DFT results

Calculations on the band of the O-H stretch of hydrogen-bonded OH bonded to Si (one mode per cell) at the reacting site before the step O-HfCl3* + NH3 → O-HfCl2(NH2)* + HCl (earlier: HfCl4 binds at O-H and loses Cl as HCl) on α-cristobalite SiO2(101) slab bearing 4.9 single silanols (≡Si-OH) per square nanometer of surface (1.6 nm² surface cell) with DFT-PBEsol (remark: not checked against measurements; rough, from few k-points) yield an IR intensity per cell summed over both in-plane directions of 770 km/mol.